DFT results

At the HSE06 level, Fe3CoB2 (Fmm2) shows an average volume per atom of 9.4 A^3/atom. At the MACE-MPA-0 (machine-learned potential) level, Hf₃NbCN₃ (P4/mmm) shows an average volume per atom of 11.6 A^3/atom. According to PET-MAD-S 1.6 (machine-learned potential), Mg₅Pd (P6̄2m) has an average volume per atom of 19.6 A^3/atom. At the OFR2 level, AgInSb (P4/nmm) shows an average volume per atom of 24.7 A^3/atom. At the r²SCAN level, Zr2N2O (I4/mmm) shows an average volume per atom of 17.8 A^3/atom. At the r²SCAN level, BaFeSeO₆ (P312) (remark: doubtful) shows an average volume per atom of 13.5 A^3/atom. At the r²SCAN level, TaRuCoMg (F4̄3m) shows an average volume per atom of 14.2 A^3/atom. According to LDA, CdIn₂SiAs₂P₂ (Fmm2) has an average volume per atom of 24.0 A^3/atom. At the mBEEF level, Ni₂AuSn₂ (P3m1) (at p = 9 GPa) shows an average volume per atom of 15.6 A^3/atom. According to PBEsol, Ca2SiSe2S2 (Cc) has an average volume per atom of 23.6 A^3/atom. At the PET-OMAD-S (machine-learned potential) level, hexagonal niobium diboride ((101̄0) biaxial strain, ε = +1.6%) shows an average volume per atom of 9.3 A^3/atom. At the r²SCAN+D3(BJ) level, NSe2 (Im-3) shows an average volume per atom of 23.2 A^3/atom. At the LDA level, Ta3W2 (R-3m) shows an average volume per atom of 16.5 A^3/atom. According to r²SCAN+D3(BJ), MgB₂F₈ (C2/m) has an average volume per atom of 11.3 A^3/atom. According to PBEsol, Ba3Se2Te (P-3m1) has an average volume per atom of 37.4 A^3/atom. At the r²SCAN level, Pd₂InHf (Cmmm) shows an average volume per atom of 18.1 A^3/atom.